HSE06 (relaxed in HSE06) predicts that a single Cl-for-O substitution in an amorphous oxide with cation composition In:Ga:Zn = 3:1:1 (remark: a learned potential made the glass; not checked against measurements; a lower hop is often missed; one hop doesn't show how mobile it is) has a standard deviation over sites of the lowest single-hop barrier for Cl migration, charge +1 of 0.89 eV.

HSE06 (relaxed in HSE06) predicts that a single F-for-O substitution in an amorphous oxide with cation composition In:Ga:Zn = 1:3:6 (remark: a learned potential made the glass; not checked against measurements; a lower hop is often missed; one hop doesn't show how mobile it is) has a standard deviation over sites of the lowest single-hop barrier for F migration, charge +1 of 0.54 eV.

HSE06 hybrid DFT predicts that F_i defect in amorphous In-Ga-Zn oxide, cation ratio In:Ga:Zn = 2:3:1 (remark: a learned potential made the glass; not checked against measurements; a lower hop is often missed; one hop doesn't show how mobile it is) has a standard deviation over sites of the lowest single-hop barrier for F migration, charge -1 of 0.38 eV.

DD-PBE0 predicts that an O vacancy holding one H in amorphous In-Mg oxide (In:Mg = 5:1) (remark: a learned potential made the glass; not checked against measurements; in r2SCAN it would probably ionise first at some sites) has a site-to-site standard deviation of the lowest H hopping barrier, metal-to-metal hops, q = +1 of 0.54 eV.

r2SCAN meta-GGA gives O_i defect in amorphous In-Ga-Zn oxide, cation ratio In:Ga:Zn = 1:4:1 (remark: a learned potential made the glass; not checked against measurements; it may sooner change its charge at some sites; a lower hop is often missed) a standard deviation over sites of the lowest single-hop barrier (charge -2, the spare oxide ion moves on) of 0.33 eV.

DD-PBE0 gives an O vacancy holding two H in amorphous In-Ga-Zn oxide (In:Ga:Zn = 3:1:2) (remark: a learned potential made the glass; not checked against measurements) a site-to-site standard deviation of the lowest H hopping barrier, metal-to-metal hops, q = 0 of 0.22 eV.

HSE06 hybrid DFT predicts that O-site Cl in amorphous In-Zn mixed oxide ([In]:[Zn] = 1:1) (remark: a learned potential made the glass; not checked against measurements; a lower hop is often missed; one hop doesn't show how mobile it is) has a standard deviation over sites of the lowest single-hop barrier for Cl migration, charge +1 of 0.51 eV.

HSE06 hybrid DFT gives oxygen vacancy (V_O) in amorphous aluminum tin zinc oxide with Al:Sn:Zn = 1:2:4 (remark: a learned potential made the glass; not checked against measurements; in r2SCAN it would probably ionise first at most sites; a larger cell would probably lower r2SCAN's barrier at some sites) a site-to-site spread (SD) of the lowest single-jump vacancy barrier, q = 0 of 0.49 eV.